First-principles data

When CsUO3Cl (P2_1/m, #11) is calculated with r2SCAN, the specific heat at constant volume at 298 K is 0.279 kJ/(kg K).
When Sr2NH (R-3m, #166) is calculated with r2SCAN, the specific heat at constant volume at 298 K is 0.425 kJ/(kg K).
We ran r2SCAN on InP4N7 (Pmn2_1, #31) and found that its specific heat at constant volume at 298 K is 0.509 kJ/(kg K).
When CsK2Yb(PO4)2 (P-3m1, #164) is calculated with r2SCAN, the specific heat at constant volume at 298 K is 0.446 kJ/(kg K).
When LiCaAlF6 (P-31c, #163) is calculated with r2SCAN, the specific heat at constant volume at 298 K is 0.950 kJ/(kg K).
We ran r2SCAN+rVV10 on Rb2PbTh2Te6 (C2/m, #12) and found that its specific heat at constant volume at 298 K is 0.168 kJ/(kg K).
We ran r2SCAN on K2Pu2O7 (C2/c) and found that its specific heat at constant volume at 298 K is 0.338 kJ/(kg K).
We ran r2SCAN on GdY7O12 (I2_12_12_1, #24) and found that its specific heat at constant volume at 298 K is 0.416 kJ/(kg K).
We ran r2SCAN+U on Sr3Fe2O5Cl2 (I4/mmm) and found that its specific heat at constant volume at 298 K is 0.488 kJ/(kg K).
When BaAl4As2O12 (I4/m) is calculated with r2SCAN, the specific heat at constant volume at 298 K is 0.533 kJ/(kg K).
We ran r2SCAN on La2MoSiO8 (P2_1/c, #14) and found that its specific heat at constant volume at 298 K is 0.415 kJ/(kg K).
When FeVO4-II is calculated with r2SCAN+U, the specific heat at constant volume at 298 K is 0.639 kJ/(kg K).
We ran r2SCAN on Li8GeO6 (P6_3cm, #185) and found that its specific heat at constant volume at 298 K is 1.17 kJ/(kg K).
We ran r2SCAN+rVV10 on Rb6H5Cl (C2/m, #12) and found that its specific heat at constant volume at 298 K is 0.440 kJ/(kg K).
When AlSiP (P3m1) is calculated with r2SCAN, the specific heat at constant volume at 298 K is 0.705 kJ/(kg K).
When Sr2Mn(OH)6 (P2_1/c, #14) is calculated with r2SCAN+U, the specific heat at constant volume at 298 K is 0.716 kJ/(kg K).
When Rb2LiRhBr6 (P-3m1, #164) is calculated with r2SCAN+rVV10, the specific heat at constant volume at 298 K is 0.316 kJ/(kg K).
We ran r2SCAN+rVV10 on Ba3TiS5 (I4/mcm, #140) and found that its specific heat at constant volume at 298 K is 0.334 kJ/(kg K).
We ran r2SCAN+rVV10 on AgSb2F12 (P-1, #2) and found that its specific heat at constant volume at 298 K is 0.525 kJ/(kg K).
We ran r2SCAN on MgSe2O7 (P-1, #2) and found that its specific heat at constant volume at 298 K is 0.605 kJ/(kg K).
When SnP2O7 (P-1) is calculated with r2SCAN, the specific heat at constant volume at 298 K is 0.534 kJ/(kg K).
We ran r2SCAN+rVV10 on Bi2ZnF12 (P-1, #2) and found that its specific heat at constant volume at 298 K is 0.443 kJ/(kg K).
When YZnF5 (C2/c, #15) is calculated with r2SCAN, the specific heat at constant volume at 298 K is 0.607 kJ/(kg K).
When Hg3(BO3)2 (R-3c, #167) is calculated with r2SCAN+rVV10, the specific heat at constant volume at 298 K is 0.260 kJ/(kg K).
We ran r2SCAN on ordered K0.5Na0.5VO3 (C2/c, #15) and found that its specific heat at constant volume at 298 K is 0.725 kJ/(kg K).
When Cs2NaVCl6 (Fm-3m, #225) is calculated with r2SCAN+U+rVV10, the specific heat at constant volume at 298 K is 0.429 kJ/(kg K).
We ran r2SCAN on Li2PbO3 (C2/c) and found that its specific heat at constant volume at 298 K is 0.460 kJ/(kg K).
When Bi2FeTiO6 (P1, #1) is calculated with r2SCAN+U, the specific heat at constant volume at 298 K is 0.331 kJ/(kg K).
We ran r2SCAN on monoclinic GaAlO3 and found that its specific heat at constant volume at 298 K is 0.586 kJ/(kg K).
When EuI2 (P2_1/c, #14) is calculated with r2SCAN+rVV10, the specific heat at constant volume at 298 K is 0.182 kJ/(kg K).
When CaPd(CO3)2 (R-3) is calculated with r2SCAN, the specific heat at constant volume at 298 K is 0.593 kJ/(kg K).
When RbMgScCl6 (P-31c, #163) is calculated with r2SCAN+rVV10, the specific heat at constant volume at 298 K is 0.570 kJ/(kg K).